Calculated properties

| crystal | case | theory | remark | result |
|---|---|---|---|---|
| amorphous indium-gallium oxide (2:1 In:Ga) | In atom (bonded to 6 O; 3.84 Å from the defect) at an O vacancy holding two H (charge +2; as one H on metal and a hydroxyl; the missing O was bonded to 4 In; nearest metals In at 2.1 Å, In at 2.2 Å, In at 2.5 Å, In at 2.6 Å and Ga at 3.6 Å) | r²SCAN | such values missed their lab check, which had only other elements; a learned potential made the glass | quadrupole coupling constant C_Q of ¹¹⁵In -109 MHz; EFG asymmetry parameter η 0.45 |
| amorphous In-Ga-Zn oxide (In:Ga:Zn = 4:1:1) | In atom (bonded to 6 O; 3.95 Å from the defect) at an O vacancy (charge +2; the missing O was bonded to 2 In and 1 Ga; nearest metals In at 2.5 Å, Ga at 2.6 Å, In at 2.6 Å, In at 3.2 Å and In at 3.5 Å) | HSE06 on r2SCAN geometries | such values missed their lab check, which had only other elements; a learned potential made the glass | quadrupole coupling constant C_Q of ¹¹⁵In 284 MHz |
| amorphous indium-gallium oxide (3:1 In:Ga) | In atom (bonded to 5 O; 3.49 Å from the defect) at interstitial H (charge -1; as H on metal; nearest metals Ga at 1.6 Å, In at 2.3 Å, In at 3.0 Å, Ga at 3.4 Å and In at 3.5 Å) | r²SCAN | such values missed their lab check, which had only other elements; a learned potential made the glass; usually not the lowest form at this charge; includes a lasting rearrangement of the glass | quadrupole coupling constant C_Q of ¹¹⁵In -251 MHz; EFG asymmetry parameter η 0.56 |
| amorphous In-Ga-Zn oxide (In:Ga:Zn = 3:2:1) | In atom (bonded to 5 O; 2.57 Å from the defect) at interstitial H (charge +1; as a hydroxyl; nearest metals In at 2.3 Å, In at 2.5 Å, In at 2.6 Å, Zn at 2.7 Å and In at 2.8 Å) | r²SCAN | such values missed their lab check, which had only other elements; a learned potential made the glass | quadrupole coupling constant C_Q of ¹¹⁵In 254 MHz; EFG asymmetry parameter η 0.37 |
| amorphous In-Ga oxide (In:Ga = 1:5) | In atom (bonded to 6 O; 3.95 Å from the defect) at an O vacancy holding one H (charge -1; as H on metal; the missing O was bonded to 1 In and 2 Ga; nearest metals Ga at 1.3 Å, Ga at 2.0 Å, In at 2.2 Å, Ga at 3.5 Å and Ga at 3.6 Å) | HSE06 on r2SCAN geometries | such values missed their lab check, which had only other elements; a learned potential made the glass; metals trap two of the electrons, and in HSE06 such forms are almost never as stable as charge +1 | quadrupole coupling constant C_Q of ¹¹⁵In 262 MHz |
| In<sub>2</sub>O<sub>3</sub> in the amorphous phase | In atom (bonded to 6 O; 3.89 Å from the defect) at interstitial H (charge -1; as H on metal; nearest metals In at 2.1 Å, In at 2.2 Å, In at 2.4 Å, In at 2.5 Å and In at 3.2 Å) | HSE06 on r2SCAN geometries | such values missed their lab check, which had only other elements; a learned potential made the glass; usually not the lowest form at this charge; includes a lasting rearrangement of the glass | quadrupole coupling constant C_Q of ¹¹⁵In -114 MHz |
| amorphous multicomponent oxide with In, Ga and Zn cations in a mole ratio of 3:1:1 | In atom (bonded to 5 O at 2.11 to 2.22 Å), defect-free, quenched sample 8 | HSE06 on r2SCAN geometries | such values missed their lab check, which had only other elements; a learned potential made the glass; the sign means little, as η is near 1 | quadrupole coupling constant C_Q of ¹¹⁵In -238 MHz |
| amorphous multicomponent oxide with In, Ga and Zn cations in a mole ratio of 2:3:1 | In atom (bonded to 5 O; 3.20 Å from the defect) at interstitial H (charge -1; as a hydroxyl; nearest metals Ga at 2.5 Å, In at 2.6 Å, In at 2.7 Å, In at 3.0 Å and In at 3.2 Å) | r²SCAN | such values missed their lab check, which had only other elements; a learned potential made the glass; it may ionize in a larger cell; metals trap two of the electrons, and in HSE06 such forms are almost never as stable as charge +1; the sign means little, as η is near 1 | quadrupole coupling constant C_Q of ¹¹⁵In -119 MHz; EFG asymmetry parameter η 0.96 |
| amorphous In-Zn oxide (In:Zn = 2:1) | In atom (bonded to 6 O; 2.87 Å from the defect) at interstitial H (charge -1; as a hydroxyl; nearest metals Zn at 2.3 Å, In at 2.5 Å, In at 2.7 Å, In at 2.8 Å and In at 2.9 Å) | r²SCAN | such values missed their lab check, which had only other elements; a learned potential made the glass; it may ionize in a larger cell; metals trap two of the electrons, and in HSE06 such forms are almost never as stable as charge +1 | quadrupole coupling constant C_Q of ¹¹⁵In -153 MHz; EFG asymmetry parameter η 0.18 |
| amorphous In-Ga-Zn oxide (In:Ga:Zn = 2:1:2) | In atom (neighbours O at 2.05, 2.17, 2.17 and 2.28 Å; H at 1.77 Å; nearest metal Zn at 2.99 Å; 1.77 Å from the defect) at an O vacancy with one H 2.2 Å away (charge -1; as H on metal; the missing O was bonded to 3 In and 1 Ga; the metals nearest to the vacant site are Ga at 1.6 Å, In at 2.2 Å, In at 2.5 Å, In at 2.5 Å and Ga at 3.4 Å) | HSE06 on r2SCAN geometries | such values missed their lab check, which had only other elements; a learned potential made the glass; it may ionize in a larger cell; metals trap two of the electrons, and in HSE06 such forms are almost never as stable as charge +1; the sign means little, as η is near 1 | quadrupole coupling constant C_Q of ¹¹⁵In -205 MHz; EFG asymmetry parameter η 0.98 |
| amorphous In-Zn oxide (In:Zn = 5:1) | In atom (bonded to 5 O at 2.08 to 2.24 Å), defect-free, quenched sample 6 | r²SCAN | such values missed their lab check, which had only other elements; a learned potential made the glass | quadrupole coupling constant C_Q of ¹¹⁵In 255 MHz; EFG asymmetry parameter η 0.81 |
| amorphous indium-zinc oxide (1:5 In:Zn) | In atom (bonded to 6 O; to 5 O without the defect; 3.92 Å from the defect) at interstitial H (charge -1; as H on metal; nearest metals Zn at 1.6 Å, Zn at 1.7 Å, Zn at 2.4 Å, Zn at 2.5 Å and In at 3.1 Å) | r²SCAN | such values missed their lab check, which had only other elements; a learned potential made the glass; usually not the lowest form at this charge | quadrupole coupling constant C_Q of ¹¹⁵In -119 MHz; EFG asymmetry parameter η 0.58 |
| amorphous indium-gallium oxide (1:1 In:Ga) | In atom (bonded to 6 O; 3.24 Å from the defect) at interstitial H (charge -1; as a hydroxyl; nearest metals Ga at 2.4 Å, In at 2.5 Å, In at 2.6 Å, Ga at 3.1 Å and In at 3.2 Å) | HSE06 on r2SCAN geometries | such values missed their lab check, which had only other elements; a learned potential made the glass; metals trap two of the electrons, and in HSE06 such forms are almost never as stable as charge +1; includes a lasting rearrangement of the glass | quadrupole coupling constant C_Q of ¹¹⁵In 313 MHz |
| amorphous In-Ga-Zn oxide (In:Ga:Zn = 1:2:1) | In atom (with a share of the trapped electrons; neighbours O at 2.12, 2.15, 2.18 and 2.44 Å; nearest metal In at 2.84 Å; 4.49 Å from the defect) at interstitial H (charge -1; as a hydroxyl; nearest metals Ga at 2.3 Å, Ga at 2.3 Å, Zn at 2.8 Å, Zn at 3.0 Å and In at 3.0 Å) | HSE06 on r2SCAN geometries | such values missed their lab check, which had only other elements; a learned potential made the glass; metals trap two of the electrons, and in HSE06 such forms are almost never as stable as charge +1; includes a lasting rearrangement of the glass | quadrupole coupling constant C_Q of ¹¹⁵In 416 MHz; EFG asymmetry parameter η 0.08 |
| amorphous indium-zinc oxide (1:1 In:Zn) | In atom (bonded to 6 O; 3.62 Å from the defect) at an O vacancy (charge +2; the missing O was bonded to 2 In and 2 Zn; nearest metals Zn at 2.1 Å, In at 2.3 Å, Zn at 2.5 Å, In at 3.0 Å and In at 3.6 Å) | r²SCAN | such values missed their lab check, which had only other elements; a learned potential made the glass; includes a lasting rearrangement of the glass | quadrupole coupling constant C_Q of ¹¹⁵In 219 MHz; EFG asymmetry parameter η 0.69 |
| reduced-density amorphous InGaZnO<sub>4</sub> (ρ = 5.24 g cm⁻³) | In atom (bonded to 4 O and 1 H; to 5 O without the defect; 1.84 Å from the defect) at an O vacancy holding two H (charge 0; as two H on metals; the missing O was bonded to 1 In, 1 Ga and 1 Zn; nearest metals Ga at 1.7 Å, Zn at 2.0 Å, In at 2.6 Å, Zn at 3.0 Å and In at 3.6 Å) | LAK on r2SCAN geometries | such values missed their lab check, which had only other elements; a learned potential made the glass; includes a lasting rearrangement of the glass | quadrupole coupling constant C_Q of ¹¹⁵In -172 MHz |
| amorphous In-Ga-Zn oxide (In:Ga:Zn = 10:1:1) | In atom (bonded to 5 O; 2.76 Å from the defect) at interstitial H (charge -1; as H on metal; nearest metals In at 1.8 Å, In at 2.8 Å, Zn at 2.9 Å, Ga at 3.2 Å and In at 3.2 Å) | LAK on r2SCAN geometries | such values missed their lab check, which had only other elements; a learned potential made the glass; usually not the lowest form at this charge; includes a lasting rearrangement of the glass | quadrupole coupling constant C_Q of ¹¹⁵In 244 MHz |
| amorphous multicomponent oxide with In, Ga and Zn cations in a mole ratio of 2:1:1 | In atom (bonded to 5 O; to 6 O without the defect; 2.31 Å from the defect) at an O vacancy holding one H (charge +1; as H on metal; the missing O was bonded to 3 In; nearest metals In at 1.9 Å, In at 2.1 Å, In at 2.3 Å, In at 3.1 Å and Ga at 3.3 Å) | r²SCAN | such values missed their lab check, which had only other elements; a learned potential made the glass | quadrupole coupling constant C_Q of ¹¹⁵In 222 MHz; EFG asymmetry parameter η 0.64 |
| amorphous multicomponent oxide with In, Ga and Zn cations in a mole ratio of 2:1:3 | In atom (with a share of the trapped electrons; neighbours O at 2.18, 2.20, 2.27 and 2.34 Å; nearest metal Zn at 2.80 Å; 4.44 Å from the defect) at interstitial H (charge -1; as a hydroxyl; nearest metals Zn at 2.3 Å, Zn at 2.3 Å, Zn at 2.5 Å, Zn at 2.6 Å and Zn at 2.8 Å) | HSE06 on r2SCAN geometries | such values missed their lab check, which had only other elements; a learned potential made the glass; metals trap two of the electrons, and in HSE06 such forms are almost never as stable as charge +1; includes a lasting rearrangement of the glass | quadrupole coupling constant C_Q of ¹¹⁵In -219 MHz; EFG asymmetry parameter η 0.26 |
| amorphous In-Ga-Zn oxide (In:Ga:Zn = 5:1:6) | In atom (bonded to 5 O; to 6 O without the defect; 2.65 Å from the defect) at an O vacancy (charge 0; the missing O was bonded to 1 In, 1 Ga and 2 Zn; nearest metals Ga at 1.4 Å, Zn at 1.6 Å, Zn at 1.7 Å, In at 2.7 Å and Zn at 3.3 Å) | r²SCAN | such values missed their lab check, which had only other elements; a learned potential made the glass | quadrupole coupling constant C_Q of ¹¹⁵In 182 MHz; EFG asymmetry parameter η 0.88 |
| amorphous In-Ga oxide (In:Ga = 1:2) | In atom (bonded to 7 O; to 5 O without the defect; 2.57 Å from the defect) at interstitial H (charge +1; as a hydroxyl; nearest metals Ga at 2.4 Å, In at 2.6 Å, In at 2.7 Å, In at 2.9 Å and Ga at 3.1 Å) | r²SCAN | such values missed their lab check, which had only other elements; a learned potential made the glass | quadrupole coupling constant C_Q of ¹¹⁵In 162 MHz; EFG asymmetry parameter η 0.75 |
| amorphous multicomponent oxide with In, Ga and Zn cations in a mole ratio of 5:1:3 | In atom (bonded to 6 O; 3.39 Å from the defect) at an O vacancy (charge +2; the missing O was bonded to 2 In and 2 Zn; nearest metals In at 2.1 Å, Zn at 2.2 Å, In at 2.6 Å, Zn at 2.8 Å and In at 3.4 Å) | LAK on r2SCAN geometries | such values missed their lab check, which had only other elements; a learned potential made the glass | quadrupole coupling constant C_Q of ¹¹⁵In -183 MHz |
| amorphous multicomponent oxide with In, Ga and Zn cations in a mole ratio of 3:1:2 | In atom (bonded to 6 O; 3.53 Å from the defect) at an O vacancy with one H 2.8 Å away (charge -1; as H on metal; the missing O was bonded to 1 In, 1 Ga and 2 Zn; the metals nearest to the vacant site are Ga at 1.5 Å, In at 1.8 Å, Zn at 2.7 Å, Zn at 2.9 Å and Zn at 3.0 Å) | r²SCAN | such values missed their lab check, which had only other elements; a learned potential made the glass; it may ionize in a larger cell; metals trap two of the electrons, and in HSE06 such forms are almost never as stable as charge +1 | quadrupole coupling constant C_Q of ¹¹⁵In -181 MHz; EFG asymmetry parameter η 0.67 |
| amorphous multicomponent oxide with In, Ga and Zn cations in a mole ratio of 1:4:1 | In atom (with a share of the trapped electrons; neighbours O at 2.12, 2.20, 2.34 and 2.50 Å; nearest metal Ga at 2.67 Å; 1.83 Å from the defect) at an O vacancy holding one H (charge -1; as H on metal; the missing O was bonded to 1 In, 1 Ga and 1 Zn; nearest metals Ga at 1.5 Å, In at 1.8 Å, Zn at 2.3 Å, In at 3.4 Å and Ga at 3.6 Å) | LAK on r2SCAN geometries | such values missed their lab check, which had only other elements; a learned potential made the glass; metals trap two of the electrons, and in HSE06 such forms are almost never as stable as charge +1 | quadrupole coupling constant C_Q of ¹¹⁵In -401 MHz; EFG asymmetry parameter η 0.77 |